DFT results

Task: estimate the r2SCAN meta-GGA result for ordered Ba1.5Sr0.5TiTcO6 [Pn-3m].
Answer: compression modulus 184 GPa